Calculated properties

Crystal; System; Method; Remark; ⁷¹Ga quadrupolar coupling constant C_Q [MHz]
amorphous InGaZnO4 (a-InGaZnO4); Ga atom (bonded to 5 O at 1.82 to 2.01 Å), no defects, quench #8; LAK on r²SCAN geometries; "such values missed their lab check; a learned potential made the glass"; 29.2